Computed values

wolfram (Im-3m), substitutional Se
functional: LAK + defect scattering theory
remark: spin-orbit coupling would change it
Δρ_0/c in the dilute limit: 12.5 μΩ cm per at.%

pentatungsten trisilicide (I4/mcm), antisite Si on the W sublattice, the 16k W site
functional: LAK + defect scattering theory
remark: not checked against measurements; spin-orbit coupling would change it
isotropic average of the dilute-limit defect resistivity per at.%: 45.2 μΩ cm per at.%

titanium disilicide (Fddd), Mg-for-Ti substitution, with a the shortest axis and c the longest
functional: LAK + defect scattering theory
remark: not checked against measurements
isotropic average of the dilute-limit defect resistivity per at.%: 28.9 μΩ cm per at.%

niobium disilicide (P6_222), W-for-Si substitution
functional: PBEsol + defect scattering theory
remark: not checked against measurements
isotropic average of the dilute-limit defect resistivity per at.%: 70.3 μΩ cm per at.%